Computed values

r2SCAN meta-GGA predicts that Cd4HgTeSe4 (space group Cm) has a mean electron effective mass of 0.06 m_e. r2SCAN+D3(BJ) predicts that a nanosheet of ordered GaTe0.25Se0.25S0.5 (space group Cm) (2 layers thick) (remark: doubtful) has a mean electron effective mass of 0.27 m_e.